compound; symmetry; system; functional; remark; result
a-Si2N2O with 1.7 NH2/nm², 3.4 OH/nm² and 3.4 NH/nm²; -; "surface Si atom (bonded to O and 2 N, and to C of the adsorbate; 2.0 Å below the adsorbate-free surface's top heavy atom) beside reacted CF2 (inserted into a surface Si-N bond), coverage 0.85 per nm²"; HSE06 ΔSCF on r2SCAN+rVV10 geometries; "its lab check passed, but had no case like this; one small patch, and a learned potential made the glass; the surface is metastable, as it has a lower form; other products may be lower"; "BE(Si 2p3/2) relative to E_vac of the surface prior to adsorption (single-line experimental calibration) 106.72 eV; ΔBE(Si 2p3/2) vs. the substrate peak 0.02 eV"
elementary step CH3CH(CH3)OH* → CH3C(CH3)OH* + H* on the Ru(0001) surface precovered by 3.1 Me-amd nm⁻²; -; 1.59 nm² cell, Me-amd: N,N'-dimethylacetamidinate; optB88-vdW//rev-vdW-DF2; "the same calculation in rev-vdW-DF2 missed its lab check on clean surfaces' barriers; the barrier may be too high, as the path starts above the reactants' lowest state; it binds differently on the clean surface; the clean surface's cell may differ in width"; coverage-induced shift of the transition-state energy from its clean-surface value, both relative to the gas phase 1.22 eV
m-HfO2; -; vacancy–W defect pair (V_O–W_Hf), on the O site with 4 Hf neighbours at a mean 2.20 Å, net spin 1 μB at charge +1 and 2 μB at charge 0; HISS; such values missed their lab check; "vertical PL energy, conduction band electron captured by the defect at q = +1 1.43 eV; E_opt (vertical), electron photoionization to the conduction band from charge 0 3.23 eV"
orthorhombic MgZnO2; No. 26; Be dopant on a Mg site (Be_Mg), an ordered alloy; r2SCAN meta-GGA; -; Bader charge on Be for defect charge state q = 0 1.77 e
monoclinic ZrO2; -; Y–Al defect pair (Y_Zr–Al_Zr), charge -1, spin 1/2, about C1 symmetry, nucleus: Al with 6 O at 1.86 to 2.12 Å, part of the defect, 1.89 Å from the atom with the most spin; HSE06 hybrid DFT; this charge is never the stable one; "²⁷Al quadrupolar coupling constant -3.01 MHz; η_EFG 0.53; Voronoi atomic spin population ρ -0.005 electrons; PAW-sphere s spin population of the atom -0.002 electrons; integrated p spin density inside the atomic PAW sphere -0.003 electrons; d-orbital spin population in the atom's PAW sphere -0.001 electrons"
CHOH* → CH* + OH* on the Sc/Si-terminated ScSi(010) surface (lattice parameters c < a < b); -; -; rev-vdW-DF2; this method missed its lab check; energy barrier for the surface reaction from the adsorbed initial state 0.12 eV
reaction of gaseous MoO2Br2 with 8/3 equivalents of gaseous SiH3CH3 to give solid MoSi2, 2/3 SiBr3CH3(g), 2 CO(g) and 7 H2(g); -; -; ωB97M(2) with measured sublimation enthalpies and rev-vdW-DF2's formation energy of the solid; the same calculation in ωB97M-V missed its lab check; reaction enthalpy at 298 K 0.51 eV
gas-phase formation of W(NH2NH)(CH3)5 and CH4 from W(CH3)6 and N2H4 by protonolysis; -; -; PBE0-D3(BJ)//ωB97X-D3(BJ); the same calculation in ωB97M-V missed its lab check on transition metals' reaction enthalpies; enthalpy of reaction at 298 K -123.8 kJ/mol
cubic Mg3CdTe4; No. 215; F interstitial (F_i), an ordered alloy, with the pure elements as reservoirs; rev-vdW-DF2 with HSE06 band edges; "a lower state may be missing; not checked against measurements"; "defect formation energy E^f for a mid-gap Fermi level -3.74 eV; thermodynamically stable charge state at E_F = E_VBM + E_g/2 -1 e"
non-crystalline In–Ga–Zn oxide with [In]:[Ga]:[Zn] = 10:1:1; -; "O atom (of a hydroxyl; neighbours In at 2.15 Å (which has 5 O), In at 2.16 Å (5 O), In at 2.33 Å (6 O); H at 0.968 Å; 0.97 Å from the defect) at interstitial H (charge +1; as a hydroxyl; nearest metals In at 2.7 Å, In at 2.7 Å, In at 2.9 Å, Zn at 3.1 Å and In at 3.1 Å)"; HSE06 ΔSCF on r2SCAN geometries; "a learned potential made the glass; without the cell's charged background, about 0.2 eV higher per unit of positive charge"; O 1s chemical shift in binding energy, referenced to the average of all O sites in the defect-free film 2.00 eV
reaction CH2* + O* → CH* + OH* on the Ir(100) surface; -; -; optB88-vdW//rev-vdW-DF2; not checked against measurements; reaction energy with each species adsorbed separately -0.72 eV
non-crystalline In–Ga–Zn oxide with [In]:[Ga]:[Zn] = 4:1:1; -; "O atom (bonded to 3 In and 1 Ga; 3.97 Å from the defect) at an O vacancy (charge +2; the missing O was bonded to 4 In; nearest metals In at 2.0 Å, In at 2.3 Å, In at 2.5 Å, In at 2.6 Å and In at 3.1 Å)"; HSE06 on r2SCAN geometries; "such values missed their lab check; a learned potential made the glass; includes a lasting rearrangement of the glass"; C_Q(¹⁷O) 4.10 MHz
free-standing (111) slab of monoclinic (P21/c) ZrO2 with 6 cation layers; -; bare, doped with 1 La for Zr and 1 interstitial H per 49 Å² cell, dopants in the middle layers; r2SCAN+rVV10; not checked against measurements; "effective coordination number averaged over La sites 6.7; mean La–ligand bond length 2.375 Å; ⟨q_Bader⟩ of La 2.15 e; shortest interatomic distance between La and H 3.99 Å; avg. bond-vector change (far from dopants) 0.04 Å"
amorphous-phase In2O3; -; "O atom (bonded to 3 In; 2.85 Å from the defect) at interstitial H (charge -1; as a hydroxyl; nearest metals In at 2.7 Å, In at 2.8 Å, In at 2.9 Å, In at 3.2 Å and In at 3.7 Å)"; LAK on r2SCAN geometries; "such values missed their lab check; a learned potential made the glass; metals trap two of the electrons, and in HSE06 such forms are almost never as stable as charge +1"; C_Q(¹⁷O) 4.20 MHz
clean rutile TiO2(110) surface; -; reacted acetylacetone (enol) (split into C5H7O2 (on Ti) and H (on O)), coverage 0.87 per nm²; r2SCAN on r2SCAN+rVV10 geometries; other products may be lower; change in vacuum level on adsorption (after minus before) -1.35 eV
InP; -; Nb dopant on an In site (Nb_In), in its lowest form at each charge; DD-r2SCAN; -; "relaxation volume in charge state 0 -3.2 Å^3; formation energy sensitivity to equibiaxial tensile strain in the (001) plane for the defect with charge 0, ∂E_form/∂ε 13 meV/%; slope of defect formation energy vs. axial tensile strain, uniaxial stress in the [110] direction, q = 0 6 meV/%"
surface reaction H2O_ads → OH_ads + H_ads on Mo(321) with 3.0 × 10¹⁴ cm⁻² of preadsorbed (CH3)3CN; -; 1.67 nm² cell; r2SCAN+rVV10//rev-vdW-DF2; "the same calculation in rev-vdW-DF2 missed its lab check on clean surfaces' barriers; the layer has a lower arrangement that the search missed; counts from the reactant's rearranged layer; the top may be too high, as its layer is in a higher form than the reactant's; the search may have missed a lower arrangement of the layer; the clean surface's cell may differ in width"; coverage-induced shift of the transition-state energy from its clean-surface value, both relative to the gas phase 0.05 eV
cyclo[CH(CH3)CH2N(CH3)2SiO]* → SiN(CH2CH(CH3)(O))(CH3)2* over the (111)-oriented Ni surface; -; -; rev-vdW-DF2; -; "breaking Si-O bond distance at the TS 2.50 Å; rigid-slab imaginary frequency at the first-order saddle point, given as a positive number 68 1/cm; net Bader charge of the adsorbate at the transition state 0.47 e; zero-point energy correction to the forward activation energy -0.03 eV"
polar orthorhombic Hf0.5Zr0.5O2 (space group 29) with cation-site Y at 12.5% and compensating O vacancies on 3.12% of the O sublattice; -; clamped to the polar phase's (001) plane at 0% biaxial strain, in its own lowest orientation, one quasi-random Hf14Zr14Y4O62 cell; DFT-LDA; not checked against measurements; calculated bandgap energy (counting any defect levels) 3.75 eV
Cu; No. 225; ordered alloy formed by replacing 1 out of every 16 Cu atoms with Ge, neutral Cu15Ge cell of symmetry Im-3m, in tension along [110], other stresses relaxed; RPBE; "not checked against measurements; earlier instabilities weren't tested"; "ideal tensile strength (ITS, first local maximum in true stress) 4.09 GPa; nominal tensile strain at the stress maximum 7.5 %; Δσ_ideal/σ_ideal(pure host) -7.7 %"
hydroxyl-terminated hexagonal La2O3(0001) with a surface OH density of 10.0 nm⁻²; -; band of the O-H stretch of OH bonded to three La (2 modes per cell) at the reacting site before the step O-H* + SiMe3(NMe2) → O-SiMe3* + HNMe2, 1.2 nm² cell; DFT (PBEsol); one of several forms of this termination; avg. bond length (stretching bonds) 0.971 Å
layered hexagonal (held flat) AlN with Mg on 16.7% of the cation sites and Ti on 16.7% of the cation sites; -; clamped to the wurtzite phase's (0001) plane at +1% biaxial strain, one quasi-random Al32Mg8Ti8N48 cell; DFT (PBEsol); not checked against measurements; energy relative to the wz film 154.7 meV per formula unit
β-Si3N4 (0001) surface without adsorbates; -; "O atom (bonded to C, and to Si of the surface; O-C 1.33 Å, O-surface Si 1.71 Å; one of 2 alike) of intact adsorbed dicobalt hexacarbonyl tert-butylacetylene, coverage 0.67 per nm²"; PBEsol ΔSCF on r2SCAN+rVV10 geometries; "not checked against measurements; the surface is metastable, as it has a lower form; partly dissociated, with a bond stretched by over 18%; at best metastable, as a reacted form is lower; a bond of the surface opens; less sure, as electrons probably drifted into a level that the hole pulls down"; core-level O 1s binding-energy shift (relative to O bonded to C in gaseous CCTBA) -1.84 eV
OH-terminated α-cristobalite SiO2(101) bearing 4.9 single Si–OH groups per square nanometer; -; "surface O atom (bonded to Si, and to W of the adsorbate; level with the adsorbate-free surface's top heavy atom) beside the adsorbed product of the step O-WF5* + N2H4 → O-WF4(NHNH2)* + HF (earlier: WF6 binds at O-H and loses F as HF), coverage 0.61 per nm²"; r2SCAN ΔSCF on r2SCAN+rVV10 geometries; "its lab check passed, but had no case like this; the product may have lower forms"; "BE(O 1s) relative to E_vac of the surface prior to adsorption (single-line experimental calibration) 537.81 eV; ΔBE(O 1s) vs. the substrate peak -0.16 eV; O 1s BE shift from the substrate line (initial-state part only) 0.56 eV; final-state relaxation term in BE(O 1s) − BE(substrate O 1s) -0.72 eV"